Computed values

Task: estimate the LDA result for In2Ga2AlAs5 (010) in Cm (8.2 Å thick film).
Answer: computed VBM–CBM gap 0.97 eV

Q: What does PBE+D3(BJ) give for a sheet of HfPtS4 in P2/m (2 layers) (remark: doubtful: the cells may differ in a second way, such as a distortion that only some of them made, so their differences needn't come from the stated change)?
A: The ionization energy is 6.11 eV.

Q: What does MACE-MPA-0 (machine-learned potential) give for the (110) surface of NaNO2 in Imm2 (9.1 Å film)?
A: The surface energy per unit area is 0.19 J m⁻².

Q: What does PBE give for Si at the B position in GaBAs2 in P-4m2 (1/8 substitution)?
A: The computed largest gap near E_F is 0.422 eV and the computed energy of the lowest unoccupied state relative to the highest occupied state is 0.000 eV.

Task: estimate the SevenNet-0 (machine-learned potential) result for a neutral missing Si atom (site 10 of 10) in SnGeSi14 in Cm (32-atom supercell, elemental reference states).
Answer: E_form 1.18 eV

Task: estimate the PBEsol result for a neutral Sc vacancy (site 1 of 2) in Sc2Y2AlN5 in R3m (30-atom cell, from the pure elements).
Answer: E_form 9.93 eV

Q: What does PBE give for Zn at the Al position in InAlP2 in P3m1 (x_Zn = 25%)?
A: The computed largest gap near E_F is 1.309 eV and the computed energy of the lowest unoccupied state relative to the highest occupied state is 0.000 eV.
When Al0.5In0.5P (alloy, F-43m) is measured, the smallest direct gap is 2.61 eV (film, 6e+17 carriers per cm³, p-type cladding layer in laser structure, photoreflectance).

Q: What does rev-vdW-DF2 give for a neutral Li interstitial in GeSb2SeTe3 in R3m (28-atom host supercell)?
A: The maximum displacement of a host atom from its unrelaxed position is 0.153 Å.